Computed values

DFT-r2SCAN predicts that B interstitial at the interstitial-type Frank partial dislocation in elemental silicon (Fd$\bar{3}$m) (Burgers vector 1/3⟨111⟩, line along ⟨110⟩, fault plane (111), core structure: 5/7 ring, with every atom fourfold, one defect per 15.4 Å of line) has a nearest-neighbor distance of B at the dislocation core, charge state -1 of 1.98 angstrom, a Löwdin charge on B at the dislocation core in charge state -1 of -0.85 e, a distance of the lowest-energy site from the dislocation core centre, charge state -1 of 1.1 angstrom and a Voronoi excess volume, before segregation, of its most favourable core site at charge -1 of 0.8 %.